Calculated properties

| Crystal | System | Theory | Remark | Result |
|---|---|---|---|---|
| hydrogenated amorphous silicon carbonitride (SiCN:H) with 39% H (modelled as Si36N22C28H54) | reaction Si-CH3 + H2O → Si-OH + CH4 of one molecule with one Si-CH3 bond, at one 1.85 Å bond picked for a low product, with the attacked Si bonded to 2 N and 2 C, and the leaving C to 3 H and 1 Si at angles of 108°, 110° and 114° to the bond | r2SCAN+rVV10 | the glass is a bond-switching model | zero-point vibrational energy correction for the pre-reactive complex with respect to the separated molecule and glass 0.07 eV; ZPE(TS) − ZPE(free gas) − ZPE(empty glass) -0.02 eV; zero-point energy correction to the energy of reaction (from the gas-phase molecule and the empty glass, with the by-product released as free gas) 0.01 eV |
| hydrogenated amorphous silicon-carbon alloy (a-SiC:H) with 42 at.% H (model composition Si40C44H60) | reaction Si-H + H2 → Si-H + H2 of one molecule with one Si-H bond, at one 1.49 Å Si–H bond selected for a low transition-state energy, attacked Si coordinated by 1 H and 3 C, leaving H by 1 Si | r2SCAN+rVV10 | the glass is a bond-switching model | zero-point vibrational energy correction for the pre-reactive complex with respect to the separated molecule and glass 0.09 eV |
| amorphous SiBCN with 8 at.% H (Si28B24N54C8H10 model) | reaction B-N + NH3 → B-NH2 + H-N of one molecule with one B-N bond, cleaving one typical 1.44 Å bond, attacked B center with 2 N and 1 C ligands, leaving N linked to 2 B and 1 Si, angles to the bond at the leaving atom 98° and 129° | r2SCAN+rVV10 | the glass is a bond-switching model; this glass's gap and easiest reactions may be those of defects | zero-point vibrational energy correction for the pre-reactive complex with respect to the separated molecule and glass 0.17 eV |
| a-SiO2 with a low mass density | reaction Si-O + H2O → Si-OH + H-O of one molecule with one Si-O bond, one bond selected for low E_TS, r = 1.63 Å, CN(attacked Si) = 4 O, CN(leaving O) = 2 Si, θ(Si–O–Si) = 125° | r2SCAN+rVV10 | the glass is a bond-switching model | zero-point vibrational energy correction for the pre-reactive complex with respect to the separated molecule and glass 0.11 eV; ZPE(TS) − ZPE(free gas) − ZPE(empty glass) -0.01 eV; ZPVE contribution to the reaction energy ΔE_r (w.r.t. the gas-phase reactant and guest-free glass) 0.11 eV |
| organosilicate glass (SiCOH) in porous form (methyl:Si = 2:3, cell formula Si27C18O45H54) | reaction Si-O + H2 → Si-H + H-O of one molecule with one Si-O bond, at a typical Si–O–Si linkage of 133°, breaking bond 1.63 Å, target Si bonded to 3 O and 1 C, leaving O to 2 Si | r2SCAN+rVV10 | the glass is a bond-switching model | zero-point vibrational energy correction for the pre-reactive complex with respect to the separated molecule and glass 0.05 eV; ZPE(TS) − ZPE(free gas) − ZPE(empty glass) 0.11 eV; ZPVE contribution to the reaction energy ΔE_r (w.r.t. the gas-phase reactant and guest-free glass) 0.24 eV |